Calculated properties

Within r2SCAN+rVV10, AlICl₂ (C2/m, monoclinic) is found to have a magnetic moment of 0.0 μB per atom. Within r2SCAN, Sc₄IrIn₃ (Im3̄m, cubic) is found to have a magnetic moment of 0.0 μB per atom. Within rev-vdW-DF2, Sb8S3 (P21/m) is found to have a magnetic moment of 0.0 μB per atom. Ba₂PbBi₂ (Immm, orthorhombic) was studied in r2SCAN, where its magnetic moment equals 0.0 μB per atom.